Computed values

Within r2SCAN, BiScO<sub>4</sub> in P2/c, no. 13 (at T = 600 K) is found to have a frequency below which heat is carried in 100 nm grains (50%) of 75 cm-1 and a frequency below which heat is carried in 100 nm grains (90%) of 287 cm-1.
normal spinel Mg2TiO4 in Fd-3m (at 300 K) was studied in r2SCAN, where its frequency below which heat is carried in 100 nm grains (50%) equals 160 cm-1 and its frequency below which heat is carried in 100 nm grains (90%) equals 337 cm-1.
Sr<sub>5</sub>CaO<sub>6</sub> in C2/m, no. 12 (at T = 600 K) was studied in r2SCAN, where its frequency below which heat is carried in 100 nm grains (50%) equals 76 cm-1 and its frequency below which heat is carried in 100 nm grains (90%) equals 167 cm-1.
Within r2SCAN, CuMoO4 in P-1 (at 300 K) is found to have a frequency below which heat is carried in 100 nm grains (50%) of 76 cm-1 and a frequency below which heat is carried in 100 nm grains (90%) of 260 cm-1.
Within r2SCAN+U, FeOF in P4<sub>2</sub>/m, no. 84 (at T = 300 K) is found to have a frequency below which heat is carried in 100 nm grains (50%) of 123 cm-1 and a frequency below which heat is carried in 100 nm grains (90%) of 256 cm-1.
GeIrTe in P2<sub>1</sub>/c, no. 14 (at T = 600 K) was studied in r2SCAN, where its frequency below which heat is carried in 100 nm grains (50%) equals 78 cm-1 and its frequency below which heat is carried in 100 nm grains (90%) equals 140 cm-1.
Within r2SCAN+U, SrNiP<sub>2</sub>O<sub>7</sub> in P2<sub>1</sub>/c, no. 14 (at T = 600 K) is found to have a frequency below which heat is carried in 100 nm grains (50%) of 61 cm-1 and a frequency below which heat is carried in 100 nm grains (90%) of 193 cm-1.
perovskite RbCuF<sub>3</sub> in I4/mcm, no. 140 (at T = 300 K) was studied in r2SCAN, where its frequency below which heat is carried in 100 nm grains (50%) equals 76 cm-1 and its frequency below which heat is carried in 100 nm grains (90%) equals 299 cm-1.
Within r2SCAN, W2O3(PO4)2 in Pnma (at 300 K) is found to have a frequency below which heat is carried in 100 nm grains (50%) of 76 cm-1 and a frequency below which heat is carried in 100 nm grains (90%) of 340 cm-1.
Within r2SCAN+rVV10, orthorhombic Ga<sub>2</sub>Se<sub>3</sub> (at T = 300 K) is found to have a frequency below which heat is carried in 100 nm grains (50%) of 59 cm-1 and a frequency below which heat is carried in 100 nm grains (90%) of 103 cm-1.
Within r2SCAN+U, Ni<sub>2</sub>ScTaO<sub>6</sub> in R3, no. 146 (at T = 300 K) is found to have a frequency below which heat is carried in 100 nm grains (50%) of 82 cm-1 and a frequency below which heat is carried in 100 nm grains (90%) of 201 cm-1.
Within r2SCAN, MgZrRhAl in F-43m (at 300 K) is found to have a frequency below which heat is carried in 100 nm grains (50%) of 86 cm-1 and a frequency below which heat is carried in 100 nm grains (90%) of 195 cm-1.
Within r2SCAN, Yb2FeS4 in Fd-3m (at 300 K) is found to have a frequency below which heat is carried in 100 nm grains (50%) of 54 cm-1 and a frequency below which heat is carried in 100 nm grains (90%) of 105 cm-1.
Within r2SCAN+rVV10, InS in R-3m (at 600 K) is found to have a frequency below which heat is carried in 100 nm grains (50%) of 60 cm-1 and a frequency below which heat is carried in 100 nm grains (90%) of 100 cm-1.
Within r2SCAN, LuWO4Cl in P-1 (at 600 K) is found to have a frequency below which heat is carried in 100 nm grains (50%) of 48 cm-1 and a frequency below which heat is carried in 100 nm grains (90%) of 304 cm-1.
Sr<sub>3</sub>Al<sub>2</sub>P<sub>4</sub> in C2/c, no. 15 (at T = 300 K) was studied in r2SCAN, where its frequency below which heat is carried in 100 nm grains (50%) equals 51 cm-1 and its frequency below which heat is carried in 100 nm grains (90%) equals 184 cm-1.
Within r2SCAN, Sr<sub>2</sub>Hf<sub>7</sub>O<sub>16</sub> in R-3, no. 148 (at T = 300 K) is found to have a frequency below which heat is carried in 100 nm grains (50%) of 74 cm-1 and a frequency below which heat is carried in 100 nm grains (90%) of 171 cm-1.
K<sub>4</sub>MnMo<sub>4</sub>O<sub>15</sub> in P-3, no. 147 (at T = 300 K) was studied in r2SCAN+U, where its frequency below which heat is carried in 100 nm grains (50%) equals 35 cm-1 and its frequency below which heat is carried in 100 nm grains (90%) equals 156 cm-1.
InGeTe<sub>3</sub> in R-3, no. 148 (at T = 600 K) was studied in r2SCAN+rVV10, where its frequency below which heat is carried in 100 nm grains (50%) equals 33 cm-1 and its frequency below which heat is carried in 100 nm grains (90%) equals 61 cm-1.
VO in Pmmn (at 300 K) was studied in r2SCAN+U, where its frequency below which heat is carried in 100 nm grains (50%) equals 170 cm-1 and its frequency below which heat is carried in 100 nm grains (90%) equals 276 cm-1.
Within r2SCAN, Na<sub>5</sub>PaS<sub>5</sub> in C2/m, no. 12 (at T = 600 K) is found to have a frequency below which heat is carried in 100 nm grains (50%) of 53 cm-1 and a frequency below which heat is carried in 100 nm grains (90%) of 166 cm-1.
Ba<sub>4</sub>FeTaO<sub>8</sub> in Cmmm, no. 65 (at T = 600 K) was studied in r2SCAN+U, where its frequency below which heat is carried in 100 nm grains (50%) equals 60 cm-1 and its frequency below which heat is carried in 100 nm grains (90%) equals 274 cm-1.
Within r2SCAN, Pd<sub>4</sub>Se in P-42<sub>1</sub>c, no. 114 (at T = 300 K) is found to have a frequency below which heat is carried in 100 nm grains (50%) of 48 cm-1 and a frequency below which heat is carried in 100 nm grains (90%) of 121 cm-1.
MgSnF<sub>6</sub> in R-3, no. 148 (at T = 300 K) was studied in r2SCAN, where its frequency below which heat is carried in 100 nm grains (50%) equals 76 cm-1 and its frequency below which heat is carried in 100 nm grains (90%) equals 217 cm-1.
Within r2SCAN+rVV10, ZnAl<sub>2</sub>Te<sub>2</sub>Se<sub>2</sub> in P1, no. 1 (at T = 300 K) is found to have a frequency below which heat is carried in 100 nm grains (50%) of 48 cm-1 and a frequency below which heat is carried in 100 nm grains (90%) of 95 cm-1.
Within r2SCAN+U, ScAlCr<sub>2</sub>O<sub>6</sub> in R3, no. 146 (at T = 600 K) is found to have a frequency below which heat is carried in 100 nm grains (50%) of 133 cm-1 and a frequency below which heat is carried in 100 nm grains (90%) of 311 cm-1.
Within r2SCAN+rVV10, CuS<sub>2</sub>F in C222<sub>1</sub>, no. 20 (at T = 300 K) is found to have a frequency below which heat is carried in 100 nm grains (50%) of 78 cm-1 and a frequency below which heat is carried in 100 nm grains (90%) of 220 cm-1.
ThB4O8 in C2/c (at 300 K) was studied in r2SCAN, where its frequency below which heat is carried in 100 nm grains (50%) equals 172 cm-1 and its frequency below which heat is carried in 100 nm grains (90%) equals 507 cm-1.
PrB<sub>3</sub>O<sub>6</sub> in C2/c, no. 15 (at T = 600 K) was studied in r2SCAN, where its frequency below which heat is carried in 100 nm grains (50%) equals 129 cm-1 and its frequency below which heat is carried in 100 nm grains (90%) equals 825 cm-1.
Within r2SCAN, CaLu2O4 in Fd-3m (at 600 K) is found to have a frequency below which heat is carried in 100 nm grains (50%) of 63 cm-1 and a frequency below which heat is carried in 100 nm grains (90%) of 148 cm-1.
Within r2SCAN, AgInSnS<sub>4</sub> in Imma, no. 74 (at T = 600 K) is found to have a frequency below which heat is carried in 100 nm grains (50%) of 38 cm-1 and a frequency below which heat is carried in 100 nm grains (90%) of 166 cm-1.
Within r2SCAN, ordered Ge<sub>0.5</sub>Si<sub>0.5</sub> in P-3m1, no. 164 (at T = 300 K) is found to have a frequency below which heat is carried in 100 nm grains (50%) of 118 cm-1 and a frequency below which heat is carried in 100 nm grains (90%) of 239 cm-1.